Formula & System & Theory & Remark & Result \\
\hline
a-InZnO (In:Zn = 1:1) & Zn atom (bonded to 4 O at 1.92 to 2.12 Å), pristine structure from quench run 2 & DFT (r2SCAN) & such values missed their lab check; a learned potential made the glass & quadrupole coupling C_Q of ⁶⁷Zn 21.1 MHz; field-gradient asymmetry η 0.66 \\
amorphous InGaZnO4 & Zn atom (bonded to 5 O; 3.15 Å from the defect) at an O vacancy (charge 0; the missing O was bonded to 2 Ga and 1 Zn; nearest metals Ga at 1.6 Å, Zn at 1.6 Å, Ga at 1.7 Å, Zn at 3.1 Å and In at 3.3 Å) & LAK on r2SCAN geometries & such values missed their lab check; a learned potential made the glass & quadrupole coupling C_Q of ⁶⁷Zn 19.3 MHz \\
a-InZnO (In:Zn = 1:2) & Zn atom (bonded to 4 O; 3.90 Å from the defect) at an O vacancy holding two H (charge 0; as two H on metals; the missing O was bonded to 4 In; nearest metals In at 2.3 Å, In at 2.6 Å, In at 2.6 Å, In at 2.8 Å and Zn at 3.0 Å) & DFT (r2SCAN) & such values missed their lab check; a learned potential made the glass & quadrupole coupling C_Q of ⁶⁷Zn 14.4 MHz; field-gradient asymmetry η 0.85 \\
amorphous mixed oxide of indium, gallium and zinc in the atomic proportions 1:1:2 & Zn atom (bonded to 5 O; 3.31 Å from the defect) at an O vacancy (charge 0; the missing O was bonded to 2 Ga and 1 Zn; nearest metals Ga at 1.5 Å, Ga at 1.8 Å, Ga at 3.2 Å, Zn at 3.3 Å and Zn at 3.4 Å) & LAK on r2SCAN geometries & such values missed their lab check; a learned potential made the glass; includes a lasting rearrangement of the glass & quadrupole coupling C_Q of ⁶⁷Zn -23.9 MHz \\